DFT results

At the DFT (r2SCAN) level, Ta diffusion along the (112̄3)[11̄00] symmetric tilt grain boundary in hcp Ru (remark: this method missed its lab check) shows an energy of substitutional Ta relative to the lowest-energy Ta configuration there of 0.00 eV, an energy of the Ta_Ru–V_Ru pair relative to the most stable Ta state there of 1.56 eV and a Ta interstitial(cy) energy relative to the Ta ground-state configuration there of 1.67 eV.